Crystal & Space group & Method & Bulk modulus [GPa] \\
\hline
Al5NdNi2 & Immm & MACE-MPA-0 (machine-learned potential) & 98 \\